Calculated properties

When MgZn2-type KNa₂ (r2SCAN-optimized geometry) is calculated with r2SCAN + Boltzmann transport with a constant mean free path (remark: this method missed its lab check; a lower, magnetic state may exist; the bands' parts of the mean Hall coefficient nearly cancel, so unequal scattering could change even its sign), the ordinary Hall effect (OHE) coefficient in a weak a-axis magnetic field at 295 K (negative for electrons) is -3.69 ×10⁻¹⁰ m³/C, the normal Hall coefficient at 295 K in a weak magnetic field parallel to c (negative for n-type conduction) is -1.92 ×10⁻¹⁰ m³/C and the 295 K ordinary Hall coeff. (low field, avg. over directions, − for electrons, + for holes) is -3.10 ×10⁻¹⁰ m³/C. When a C atom (bonded to 3 H and C) of intact adsorbed EtOH on (111) surface of iridium with 25% of its fcc hollows occupied by oxygen in a 2×2 superstructure (θ = 0.98 nm⁻²) is calculated with PBEsol ΔSCF on r2SCAN+rVV10 geometries, the binding energy of the C 1s photoemission line (zero at the Fermi level, calibrated using one measured line) is 284.37 eV. When In-doped wurtzite AlN with In on 33.3% of cation sites (ε = 0% (biaxial), (0001) film, Al₃₂In₁₆N₄₈ SQS supercell, collective wurtzite-to-wurtzite inversion via the layered-hexagonal geometry) is calculated with r2SCAN+rVV10 (remark: not checked against measurements), the switching barrier Eb is 522.9 meV per formula unit, the ΔE between final and initial polarization states, E_final − E_initial, with dopants kept on their original sites is -0.2 meV per formula unit and the spontaneous polarisation along c, taken as half the switched charge is 125.7 μC/cm². When the gas-phase dissociation TaOF3 → TaF3 + O is calculated with r2SCAN-D4//ωB97X-D3(BJ) (remark: not checked against measurements), the 0 K bond dissociation energy is 8.25 eV.